## WHfSTe3 (P3m1)
rev-vdW-DF2 results
density: 8.408 g/cm3
average nearest-neighbour interatomic distance: 2.701 Å
lattice parameter along the a axis: 3.605 Å
lattice constant c: 13.64 Å
average Hf-site bond length (6 nearest neighbors): 2.715 Å

## InGaP2 (P3m1), (0001) biaxial strain, ε = +1.6%
PET-OMat-S (machine-learned potential) results
volume: 24.3 A^3/atom

## CrFePtNi (Pmm2), +1.5% biaxial (100) strain at constant perpendicular cell length
r2SCAN results
electronic density of states near the Fermi level (within about 0.4 eV): 0.805 states/eV per atom
spin polarisation near the Fermi level: -3.28 %
maximum spin magnetic moment on a single atom: 3.206 μB
strain energy Es: 7.243 meV/atom
average in-plane normal stress (+ tensile, − compressive): 6.023 GPa

## Al2PAs (Cm)
GFN1-xTB (tight binding) results
remark: without LO-TO splitting
maximum zone-center phonon frequency (no LO-TO splitting): 400 cm⁻¹